- rhombohedral Ga2Al3PN4 (R3m): optB88-vdW density of states within about 0.2 eV of the Fermi level 0.081 states/eV per atom
- tetragonal BaLa3 (P4/mmm): PBEsol density of states within about 0.2 eV of the Fermi level 1.332 states/eV per atom, mean Fermi velocity 3.176 10⁵ m/s, shear modulus (Hill average) 14.56 GPa, Young's modulus (Hill average) 35.33 GPa, elastic constant C11 48.70 GPa, elastic constant C12 0.00 GPa
- tetragonal TaV2N3 (P4/mmm), keeping the TaNb2N3 lattice: r2SCAN density of states within about 0.2 eV of the Fermi level 0.500 states/eV per atom, spin polarisation near the Fermi level 20.49 %, largest spin moment on one atom 1.097 μB
- cubic HfPdCuGa (F-43m): r2SCAN density of states within about 0.2 eV of the Fermi level 0.335 states/eV per atom, mean Fermi velocity 5.478 10⁵ m/s, Drude plasma energy (mean over directions) 4.236 eV, resistivity times mean free path, ρλ (mean over directions) 15.97 10⁻¹⁶ Ω m²
- cubic Ti3Sn (Pm-3n): rev-vdW-DF2 (remark: doubtful: the average over energy may be far from the value at the Fermi level itself, and can even change the other way) density of states within about 0.2 eV of the Fermi level 1.692 states/eV per atom
- Sc4As3S (Cmmm), +2% biaxial strain in the (001) plane: LDA density of states within about 0.2 eV of the Fermi level 0.243 states/eV per atom, energy relative to the unstrained cell 9.324 meV/atom, mean in-plane stress, positive in tension 3.900 GPa
- hexagonal MgYAl (P63/mmc): LAK density of states within about 0.2 eV of the Fermi level 0.612 states/eV per atom
- trigonal TiTa2WN4 (P3m1): SCAN+rVV10 density of states within about 0.2 eV of the Fermi level 0.241 states/eV per atom